optB88-vdW predicts that alpha-SnS [Pnma, #62] has a formation energy of -0.56 eV/atom. As measured, it has a formation enthalpy of -100 kJ/mol (298 K). r²SCAN+U predicts that a Cr1 O6 Pd1 Sb1(100) slab [P4₂nm, #102] has a surface energy of 1.41 J/m2.